MgZn5S6 [P3m1] by PBE0 -> calculated band gap 4.02 eV
Cd$_{4}$HfSnO$_{8}$ [P2/m, #10], at 5 GPa by HSE06@PBE -> calculated band gap 2.51 eV
SnSiS [P4/nmm, #129], at 6 GPa by DFT-PBE -> calculated band gap 0.00 eV
laurionite (HPbOCl), [001]–[010] shear strain: +2.25% by HSE06@PBE -> calculated band gap 4.33 eV
potassium aluminate [Fd$\bar{3}$m, #227], in the unit cell of RbAlO$_{2}$ by WC -> calculated band gap 2.93 eV
GeSi2N4 [Pm], +1.2% biaxial strain in the (100) plane by PBE0@PBE -> calculated band gap 5.54 eV
PtNiGe$_{2}$ [P2$_{1}$/m, #11] by r2SCAN+rVV10 -> calculated band gap 0.00 eV
ZrPt3Se8 [C2/m], -3% uniaxial strain along [001] by DFT-PBE -> calculated band gap 0.00 eV
sodium niobate [R3m, #160] by GW (G0W0 from PBE) -> calculated band gap 3.96 eV [observed: NaNbO3 (orthorhombic perovskite, Pbcm): band gap 3.45 eV]
titanium orthosilicate [P$\bar{4}$2$_{1}$m, #113], in the unit cell of GeSiO$_{4}$ by DFT-PBE -> calculated band gap 1.67 eV
ordered CuCl$_{0.5}$Br$_{0.5}$ [P3m1, #156] by GW (G0W0 from PBE) -> calculated band gap 1.47 eV
Al3NPSb [P3m1] by LAK -> calculated band gap 0.00 eV
ordered Ge$_{2.5}$Si$_{0.5}$N$_{4}$ [F$\bar{4}$3m, #216], +0.5% uniaxial strain parallel to [001] by HSE06@PBE -> calculated band gap 2.99 eV
Sn3Bi2 [P-3m1] by hybrid DFT (HSE06) -> calculated band gap 0.00 eV
BaPtSi3 [I4mm], -1.5% uniaxial strain along [001] by DFT (r2SCAN) -> calculated band gap 0.00 eV [observed: unstrained BaPtSi3 (BaNiSn3 type, I4mm): band gap 0 eV (a metal, no gap)]
Hf2Ta3V2C7 [R3m], +2.4% biaxial strain in the (0001) plane by DFT-PBEsol -> calculated band gap 0.00 eV
Ta$_{2}$NbSe$_{2}$Te$_{4}$ [Cm, #8], uniaxial ε_[001] = +1.5%, ε$_{⊥}$ = 0 by DFT (LDA) -> calculated band gap 0.00 eV
GaAl$_{2}$BP$_{4}$ [Cm, #8] by DFT (LDA) -> calculated band gap 0.66 eV
cubic perovskite YAlO3 [Pm-3m] by GW (G0W0 from PBE) -> calculated band gap 4.51 eV
ZrW2TiSi4 [Pmm2], at 4 GPa by LAK -> calculated band gap 0.00 eV
Ta3NbC4 [Pm-3m], +1.6% biaxial strain in the (001) plane by DFT (r2SCAN) -> calculated band gap 0.00 eV
FeTaO$_{2}$S$_{2}$ [P2/m, #10], in the unit cell of FeTaO$_{2}$Se$_{2}$ by LDA+U -> calculated band gap 0.00 eV
Zn2NiO3 [P-3m1], -2% biaxial strain in the (0001) plane by DFT-PBE -> calculated band gap 0.66 eV
GeSi$_{2}$O$_{6}$ [C2, #5], +1% (001) biaxial strain by HSE06@PBE -> calculated band gap 6.45 eV
ordered MgS$_{0.5}$Se$_{0.5}$ [P$\bar{4}$m2, #115], +1.2% (001) biaxial strain by HSE06@PBE -> calculated band gap 3.67 eV
spinel Co2TiO4 [Fd-3m] by hybrid DFT (HSE06) -> calculated band gap 0.00 eV
Lu$_{4}$Ti$_{3}$O$_{12}$ [R$\bar{3}$, #148], at 8 GPa by HSEsol -> calculated band gap 4.20 eV
RhCd2 [P4/mmm], +0.8% biaxial strain in the (001) plane by DFT-PBE -> calculated band gap 0.00 eV
Hf$_{3}$NbO$_{8}$ [Amm2, #38], under biaxial strain of +2.25% in the (001) plane, other dimensions fixed by DFT (r2SCAN) -> calculated band gap 0.00 eV
cubic strontium fluoride [Fm$\bar{3}$m, #225], under biaxial strain of +2.4% in the (110) plane, other dimensions fixed by GW (G0W0 from PBE) -> calculated band gap 9.96 eV
ordered Ge$_{0.5}$Si$_{1.5}$C$_{3}$ [Cm, #8], under biaxial strain of +2.4% in the (010) plane, other dimensions fixed by PBE+D3 -> calculated band gap 0.00 eV
ordered RbCdCl$_{1.5}$I$_{1.5}$ [P$\bar{4}$m2, #115] by hybrid DFT (HSE06) -> calculated band gap 1.33 eV